Computed values

According to harmonic transition-state theory on optB88-vdW//rev-vdW-DF2, the reaction Ru(cymene)(chd)* → Ru(cymene)* + chd* on Ru(0001) precovered with 5.0 H per nm² (1.59 nm² cell, chd: 1,3-cyclohexadiene, cymene: p-cymene) (remark: the same calculation in rev-vdW-DF2 missed its lab check on clean surfaces' barriers; the search may have missed a lower arrangement of the layer; the path may rise further; only an estimate, as no saddle converged; may be too fast, as any rise to the separated fragments isn't counted) has a log10 of the forward rate constant in s⁻¹ at 200 °C of 1.5, a log10 of the forward rate constant in s⁻¹ at 300 °C of 3.4 and a log10 of the forward rate constant in s⁻¹ at 400 °C of 4.8.
At the harmonic transition-state theory on r2SCAN+rVV10//rev-vdW-DF2 level, the reaction MoO$_{2}$Cl$_{2}$* + H* → MoO$_{2}$Cl* + HCl* on Mo(110) precovered with 5.3 H per nm² (lateral cell area: 1.12 nm²) (remark: the same calculation in rev-vdW-DF2 missed its lab check on clean surfaces' barriers; it may split as it lands; only an estimate, as no saddle converged; may be too fast, as any rise to the separated fragments isn't counted) shows a 200 °C forward rate constant per site at unit coverages, log10(k/s⁻¹) of -18.0, a 300 °C forward rate constant per site at unit coverages, log10(k/s⁻¹) of -12.2 and a 400 °C forward rate constant per site at unit coverages, log10(k/s⁻¹) of -8.1.
At the harmonic transition-state theory on RPBE//rev-vdW-DF2 level, the CCHCHCCHC* fragmentation step giving CCHCHC* + CHC* on an Rh(111) slab shows a log10 of the forward rate constant in s⁻¹ at 200 °C of -1.6, a log10 of the forward rate constant in s⁻¹ at 300 °C of 1.1, a log10 of the forward rate constant in s⁻¹ at 400 °C of 3.0 and a log10 of the backward rate constant in site⁻¹ s⁻¹ at 300 °C and unit coverages of 2.4.